First-principles data

Ag2NaPS4 (space group P-42c) by PBE (remark: doubtful: it includes the strain energy of another functional's geometry) → formation energy from the elements -0.35 eV/atom
CsTi2P2 (space group I4/mmm) by MACE-MPA-0 (machine-learned potential) → formation energy from the elements -0.80 eV/atom
ZrSSe (space group Cm) by PBEsol → formation energy from the elements -1.45 eV/atom
AgHP2O6 (space group R32) by MACE-MPA-0 (machine-learned potential) → formation energy from the elements -0.84 eV/atom